* tetragonal Ca2Au2Zn [P4/mbm], (100) slab, 11.0 Å thick film: HSE06 (remark: doubtful) mean density of states in a window of roughly ±0.2 eV centred on E_F 0.315 states/eV per atom
* monoclinic KHCl2 [C2/m]: GGA-PBEsol cell volume per atom 30.3 Å^3/atom
* tetragonal Al2SiSe [I-42d], Ge_Si, sublattice concentration 1/8: r²SCAN a-axis length 5.709 angstrom, c 11.52 angstrom, ⟨d_NN⟩ (dopant site, 4-fold coordination) 2.427 angstrom, relative change in volume per atom 0.139 %
* orthorhombic V2Al3 [Cmcm]: r²SCAN mean density of states in a window of roughly ±0.4 eV centred on E_F 0.784 states/eV per atom
* Mg2CdHgSe4 [P1]: r2SCAN+D4 computed widest gap in the density of states around E_F 1.407 eV, computed energy of the lowest unoccupied state relative to the highest occupied state 1.407 eV
* orthorhombic NiPtAl [Pnma]: HSE06 cell volume per atom 13.0 Å^3/atom
* rhombohedral Ba2Pt6GaGe [R-3m], neutral Ga_Pt, 30 atoms per supercell: r²SCAN mean density of states in a window of roughly ±0.4 eV centred on E_F 0.381 states/eV per atom
* cubic MnNi2Zn [Fm-3m], neutral Ni_Mn, 32 atoms per supercell: PBEsol+DMFT highest long-lived on-site d-electron moment in the paramagnetic (PM) phase 3.520 Bohr magnetons, instantaneous d-shell moment (maximum over sites) 3.666 Bohr magnetons
* perovskite strontium hafnium sulfide [Pnma], (100) slab, 7.0 Å thick film: GGA-PBEsol E_surf 0.64 J/m²
* trigonal ordered Ba0.5Sr0.5 [P-3m1], (10-10) slab, 11.0 Å thick film: WC (remark: doubtful) mean density of states in a window of roughly ±0.2 eV centred on E_F 1.891 states/eV per atom
* rhombohedral Y8As4P3S [R-3m], neutral As_P, 32 atoms per supercell: optB88-vdW mean density of states in a window of roughly ±0.4 eV centred on E_F 0.170 states/eV per atom
* tetragonal Ca2RuIr3Si4 [P-4m2]: GGA-PBEsol mean density of states in a window of roughly ±0.4 eV centred on E_F 0.459 states/eV per atom
* hexagonal TaMo3C2N2 [P-6m2], B_C, sublattice concentration 1/8: r²SCAN substitutional energy 0.35 eV
* monoclinic barium iridate [C2/m], Cu_Ir (site 2 of 4), sublattice concentration 1/6: r²SCAN mean density of states in a window of roughly ±0.4 eV centred on E_F 0.365 states/eV per atom, DOS spin polarization near E_F -42.62 %, total magnetic moment per cell 5.995 Bohr magnetons, largest on-site spin moment 0.830 Bohr magnetons
* monoclinic Ga2AlAs3 [Cc], Te_As (site 3 of 3), sublattice concentration 1/24: GGA-PBEsol (remark: doubtful) substitutional energy 0.92 eV
* orthorhombic ordered ScCu2Al0.5Ga2.5 [Cmmm]: r²SCAN mean density of states in a window of roughly ±0.4 eV centred on E_F 0.277 states/eV per atom
* monoclinic ordered In2.5Ga0.5N2As [Cm], neutral V_In (site 2 of 5), 24-atom simulation cell, with respect to the elemental phases: r2SCAN+SOC (remark: doubtful: it includes the strain energy of another functional's geometry) ΔE_f 4.31 eV
* monoclinic ordered GeS0.25Se0.75 [Pm]: r2SCAN+rVV10 formation energy per atom -0.23 eV atom⁻¹
* tetragonal RhCo4Ga5 [P4/mmm]: PBEsol+SOC net magnetic moment μ 0.05 Bohr magnetons per atom
* tetragonal K2NaNbO4 [I-4]: SevenNet-l3i5 (machine-learned potential) (remark: without LO-TO splitting) highest-frequency Γ mode without LO–TO splitting 787 cm-1
* AgCd2GaSe4 [I-42m], Al substituting for Ga, 1 in 5: LDA (remark: doubtful: it includes the strain energy of another functional's geometry) substitutional energy -0.77 eV
* rhombohedral Ga3Al4P6As [R3m], neutral V_Ga (next to 3 As and 1 P), 56 atoms per supercell: vdW-DF-C09 (remark: doubtful: the moment doesn't fit the electron count, so bands are partly filled on this k-mesh) computed widest gap in the density of states around E_F 0.537 eV, computed energy of the lowest unoccupied state relative to the highest occupied state 0.000 eV
* tetragonal FePt4Pd [P4/mmm], (101) slab, 10.6 Å thick film: GGA-PBEsol E_surf 2.17 J/m²
* Rh2CoAl3 [P4/mmm], (101) surface, 11.1 Å film: HSE06 computed band gap 0.00 eV
* chalcopyrite silver gallium sulfide [I-42d], Cu_Ag, sublattice concentration 1/8: DD-RSH-CAM computed widest gap in the density of states around E_F 2.597 eV, computed energy of the lowest unoccupied state relative to the highest occupied state 2.597 eV [measured: undoped AgGaS2 (I-42d): band gap 2.7 eV (300 K, thermal gap)]
* Ta6GaSb [Pm-3], Sc substituting for Ta, 1 in 24: r²SCAN a-axis length 5.235 angstrom, ⟨d_NN⟩ (dopant site, 14-fold coordination) 3.084 angstrom, relative change in volume per atom 0.690 %
* Ge3Si2 [I-4m2], neutral Si vacancy (site 2 of 2), 30-atom cell: r²SCAN average outward displacement of the defect's nearest neighbors -0.125 angstrom, largest host-atom relaxation distance 0.139 angstrom
* monoclinic Pt7Ag4 [C2/m], (001) slab, 13.4 Å thick film: HSE06 computed band gap 0.00 eV
* Heusler Rh2CuSn [Fm-3m], (110) slab, 8.7 Å thick film: HSE06 (remark: doubtful: it includes the strain energy of another functional's geometry) E_surf 1.77 J/m²
* MoMn2Al [Fm-3m], (110) surface, 6.2 Å film: r²SCAN (remark: doubtful) E_surf 1.98 J/m²
* tetragonal Ga2S2Te [I41md], Ca_Ga, doped with 25% calcium: GGA-PBEsol total magnetic moment per cell 1 Bohr magnetons, largest on-site spin moment 0.284 Bohr magnetons
* orthorhombic MnGaAlO4 [Cmcm]: r²SCAN (remark: not the ground state) largest on-site spin moment 4.417 Bohr magnetons